CaHg2F6 (calcium mercury fluoride) (space group P-62m, No. 189) | r2SCAN+rVV10 | mass density 8.30 g cm⁻³ | energy relative to competing phases -11 meV/atom | cohesive energy 3.55 eV atom⁻¹
LiMg2Ge (lithium magnesium germanide) (space group Fm-3m, No. 225) | GGA-PBE | mass density 2.78 g cm⁻³ | energy relative to competing phases 139 meV/atom | cohesive energy 2.22 eV atom⁻¹ | DOS at E_F 0.53 per eV per atom
HfSe3 (space group P21/m) | r2SCAN+D3 | mass density 7.32 g cm⁻³ | energy relative to competing phases -13 meV/atom
ZnPtC3N3 (space group P21/m, No. 11) | r²SCAN | mass density 4.12 g cm⁻³ | cohesive energy 5.28 eV atom⁻¹
La-Gd-Au-In compound LaGd2Au2In (space group P-3m1, No. 164) | r²SCAN | mass density 10.27 g cm⁻³ | energy relative to competing phases 52 meV/atom | cohesive energy 4.29 eV atom⁻¹ | DOS at E_F 0.46 per eV per atom
In2PaF7 (indium protactinium fluoride) (space group C2/c, No. 15) | r²SCAN | mass density 5.85 g cm⁻³ | energy relative to competing phases 23 meV/atom | cohesive energy 4.92 eV atom⁻¹
Na2B3F11 (space group P1, No. 1) | GGA-PBEsol | mass density 2.22 g cm⁻³
Ac2MgO4 (space group I4/mmm) | r²SCAN | mass density 8.76 g cm⁻³ | energy relative to competing phases 7 meV/atom | cohesive energy 6.29 eV atom⁻¹
LuSBr (space group Pmmn, No. 59) | r2SCAN+D4 | mass density 5.63 g cm⁻³ | energy relative to competing phases -15 meV/atom [measured: density = 5.67 g/cm³ (FeOCl type, X-ray density)]
Zr4Nb5Ga (space group P4mm) | GGA-PBE | mass density 7.53 g cm⁻³ | energy relative to competing phases 56 meV/atom | cohesive energy 6.32 eV atom⁻¹ | DOS at E_F 1.29 per eV per atom
CaBe2Si2 (calcium beryllium silicide) (space group I4/mmm, No. 139), treated as non-magnetic | r²SCAN | mass density 2.52 g cm⁻³ | cohesive energy 4.06 eV atom⁻¹ | DOS at E_F 0.19 per eV per atom
H3BOF4 (space group Cc) | GGA-PBE | mass density 1.51 g cm⁻³ | energy relative to competing phases -25 meV/atom | cohesive energy 4.33 eV atom⁻¹